First-principles data

Within DFT-PBEsol, Li₃AsO₄ [P4̄3n] (+3% biaxial strain parallel to (001)) is found to have a hole eff. mass (directional harmonic avg.) of 1.835 mₑ, a median energy of optical excitations of 9.457 eV, an elastic strain energy of 6.951 meV per atom and a mean biaxial stress (tension positive) of 3.830 GPa.

Within DFT-PBEsol, Ca₂WSeO₈ [P2/c] (under uniaxial strain of +1.5% in the [100] direction) is found to have a hole eff. mass (directional harmonic avg.) of 2.245 mₑ, an elastic strain energy of 0.644 meV per atom and a uniaxial stress σ (positive in tension) of 1.248 GPa.

C₉H₅F₃MoO₃ [P1] (pressurized to 8 GPa) was studied in rVV10 (remark: doubtful), where its hole eff. mass (directional harmonic avg.) equals 5.000 mₑ.

ZnAl₄As₄S [R3m] (-1.2% biaxial strain parallel to (0001)) was studied in DFT (LDA), where its hole eff. mass (directional harmonic avg.) equals 0.287 mₑ.

Rb₂AgCoCl₆ [P3̄m1] was studied in DFT-PBEsol, where its hole eff. mass (directional harmonic avg.) equals 2.859 mₑ, its isotropic shear modulus μ (Hill approximation) equals 5.98 GPa, its modulus of elasticity (Hill average) equals 15.48 GPa, its C11 equals 27.88 GPa and its C12 equals 8.65 GPa.

Within DFT-PBEsol, Rb2Na2AuBr2Cl [P2/m] (remark: doubtful) is found to have a hole eff. mass (directional harmonic avg.) of 0.966 mₑ.

delafossite CuInO₂ (under +2.25% shear between [0001] and [112̄0]) was studied in DFT-PBEsol (remark: doubtful), where its hole eff. mass (directional harmonic avg.) equals 3.063 mₑ.

Within rVV10, C₄H₆Cl₁₀Ge₄ [P1̄] is found to have a hole eff. mass (directional harmonic avg.) of 1.605 mₑ, an isotropic shear modulus μ (Hill approximation) of 5.84 GPa, a modulus of elasticity (Hill average) of 15.16 GPa and a VRH Poisson's ratio of 0.297.